DFT results

Crystal & Functional & Remark & ΔG$_{ads}$ (harmonic approximation, 200 °C, 10 Pa) [eV] & ΔG$_{ads}$ (harmonic approximation, 300 °C, 10 Pa) [eV] & ΔG$_{ads}$ (harmonic approximation, 400 °C, 10 Pa) [eV] \\
\hline
MoOBr$_{4}$ adsorbate on Mo(321) & RPBE//rev-vdW-DF2 & the same calculation in rev-vdW-DF2 missed its lab check on binding energies; some starts fell apart, so it may be short-lived & -3.08 & -2.80 & -2.53 \\
Zn(C$_{2}$H$_{5}$)F adsorbate on Ru(0001) & RPBE//rev-vdW-DF2 & the same calculation in rev-vdW-DF2 missed its lab check on binding energies & 0.70 & 0.94 & 1.17 \\
TiCl$_{4}$ on the Si-terminated (111) surface of C54-phase TiSi$_{2}$ & r2SCAN+rVV10//rev-vdW-DF2 & the same calculation in rev-vdW-DF2 missed its lab check on binding energies & 0.48 & 0.73 & 0.97 \\